[SevenNet-l3i5+D3(BJ) (machine-learned potential)] tetragonal AgZn2AlO4 [I-42m, tetragonal]: formation energy = -1.63 eV/atom
[WC] ZrWIr6 [P4/mmm] (remark: doubtful: it includes the strain energy of another functional's geometry): formation energy = -0.56 eV/atom
[DFT-HSE06] CaMg3 [Fm-3m] (remark: doubtful: it includes the strain energy of another functional's geometry): formation energy = -0.04 eV/atom
[DFT-r2SCAN] tetragonal Mg4S2SeTe [I-42m, tetragonal]: formation energy = -1.43 eV/atom
[rSCAN] tetragonal MoSn2 [I4/mcm, tetragonal]: formation energy = 0.05 eV/atom
[rSCAN] tetragonal SnGe13 [I-4m2, tetragonal] (remark: doubtful: it includes the strain energy of another functional's geometry): formation energy = 0.02 eV/atom
[PET-OMat-S (machine-learned potential)] Rb2LiBi [Cmcm]: formation energy = -0.39 eV/atom
[DFT-HSE06] Hf2RuCu [P4/mmm] (remark: doubtful: it includes the strain energy of another functional's geometry): formation energy = -0.50 eV/atom
[MACE-MPA-0 (machine-learned potential)] MgLaGe2 [P4/mmm]: formation energy = -0.48 eV/atom
[vdW-DF-cx] cubic Sc2IrCo [Fm-3m, cubic] (remark: doubtful: it includes the strain energy of another functional's geometry): formation energy = -0.74 eV/atom
[DFT (LDA)] hexagonal Ni4ZnAs3 [P-6m2, hexagonal] (remark: doubtful: it includes the strain energy of another functional's geometry): formation energy = -0.18 eV/atom
[DFT-PBEsol] In2Al2NAs3 [Cm]: formation energy = -0.21 eV/atom